DFT results

When SiCl on Ir(111) is calculated with rev-vdW-DF2, the closest Si(ads)–Ir(surf) contact is 2.33 angstrom and the Si–Cl bond length in the adsorbate is 2.04 angstrom.